Simulation summary

formula & space group & case & functional & remark & result \\
\hline
amorphous Al$_2$O$_3$ with 7.2 OH/nm² & - & reaction O-H* + BuCN → O-(BuCN·H)* (BuCN = pentanenitrile), in-plane cell area 1.11 nm² & HSE06-D3(BJ)//r²SCAN+rVV10 & not checked against measurements; one patch of a glass that a learned potential made; the slab has a lower form & ΔE$_{rxn}$ (separated reactants → adsorbed products) -0.80 eV \\
D022 tantalum trialuminide & I4/mmm & J ∥ [010] on (101), single crystal, diffuse surfaces with p = 0, Strukturbericht D0_22 & r²SCAN + a Boltzmann size-effect model & not checked against measurements; its bulk resistivity comes from a calculation that missed its lab check & electrical resistivity at T = 295 K for a square cross-section interconnect line with 5 nm width 143 micro-ohm cm; electrical resistivity at T = 295 K for a square cross-section interconnect line with 10 nm width 85.5 micro-ohm cm; electrical resistivity at T = 295 K for a square cross-section interconnect line with 20 nm width 55.3 micro-ohm cm \\